Calculated properties

* SrCa2Te3 in Immm, at 300 K: r2SCAN+rVV10 lattice contribution to the thermal conductivity 7.1 W/m·K, isotopically pure lattice thermal conductivity 7.2 W/m·K, lattice thermal conductivity of a polycrystal with 100 nm grains 4.1 W/m·K, thermal diffusivity due to phonons 5.9 mm²/s, constant-volume heat capacity 1.19 MJ/(m³ K), heat-capacity-weighted anharmonic linewidth (% of frequency) 1.3
* thorium titanate (ThTi2O6) in C2/c, at T = 300 K: r2SCAN meta-GGA phononic part of the thermal conductivity for heat flow along the crystallographic a axis 3.7 W/m·K, LTC along the b-axis 4.0 W/m·K, lattice thermal conductivity along [001] 5.5 W/m·K
* BaLa2Se4 in Pnma, at 600 K: r2SCAN+rVV10 lattice contribution to the thermal conductivity 0.80 W/m·K, isotopically pure lattice thermal conductivity 0.81 W/m·K, lattice thermal conductivity of a polycrystal with 100 nm grains 0.73 W/m·K, thermal diffusivity due to phonons 0.60 mm²/s, constant-volume heat capacity 1.33 MJ/(m³ K), heat-capacity-weighted anharmonic linewidth (% of frequency) 3.5
* hexagonal diamond elemental silicon in P6_3/mmc, at T = 600 K: r2SCAN meta-GGA phononic part of the thermal conductivity for heat flow along the crystallographic a axis 55 W/m·K, LTC along the b-axis 55 W/m·K, lattice thermal conductivity along [001] 47 W/m·K
* SmPS4 in I4_1/acd, at T = 300 K: r2SCAN meta-GGA phononic part of the thermal conductivity for heat flow along the crystallographic a axis 1.9 W/m·K, LTC along the b-axis 1.9 W/m·K, lattice thermal conductivity along [001] 2.0 W/m·K
* Ca4BiPO in I4mm, at T = 300 K: r2SCAN meta-GGA phononic part of the thermal conductivity for heat flow along the crystallographic a axis 2.7 W/m·K, LTC along the b-axis 2.7 W/m·K, lattice thermal conductivity along [001] 2.2 W/m·K
* RuO(PO4) in C2/c, at T = 600 K: r2SCAN meta-GGA phononic part of the thermal conductivity for heat flow along the crystallographic a axis 6.1 W/m·K, LTC along the b-axis 2.2 W/m·K, lattice thermal conductivity along [001] 7.1 W/m·K
* lautite (CuAsS) in Pnma, at 600 K: r2SCAN meta-GGA lattice contribution to the thermal conductivity 3.8 W/m·K, isotopically pure lattice thermal conductivity 3.8 W/m·K, lattice thermal conductivity of a polycrystal with 100 nm grains 2.3 W/m·K, thermal diffusivity due to phonons 1.8 mm²/s, constant-volume heat capacity 2.10 MJ/(m³ K), heat-capacity-weighted anharmonic linewidth (% of frequency) 5.2